Computed values

| Formula | Symmetry | Method | Formation energy [eV per atom] |
|---|---|---|---|
| Bi14O24S | Cm | DFT-r2SCAN | -1.34 |